Calculated properties

Calculations on the Si3N4(0001) (P63/m)/WSi2(110) (I4/mmm) interface with r2SCAN+rVV10 (remark: this method missed its lab check) yield a static permittivity of the film's bulk crystal along the normal of 7.77 and an electronic permittivity of the film's bulk crystal along the normal of 4.09.

Calculations on the BeO(11-20) (P63mc)/TaC(100) (Fm-3m) interface with r2SCAN+rVV10 (remark: this method missed its lab check) yield a static permittivity of the film's bulk crystal along the normal of 6.71 and an electronic permittivity of the film's bulk crystal along the normal of 2.95.

Calculations on R-3c Al2O3(0001) on Im-3m Ta(111) with r2SCAN+rVV10 (remark: this method missed its lab check) yield a static permittivity of the film's bulk crystal along the normal of 11.2 and an electronic permittivity of the film's bulk crystal along the normal of 3.08.

Calculations on the BN(110) (F-43m)/Ag(110) (Fm-3m) interface with r2SCAN+rVV10 (remark: this method missed its lab check) yield a static permittivity of the film's bulk crystal along the normal of 6.94 and an electronic permittivity of the film's bulk crystal along the normal of 4.47.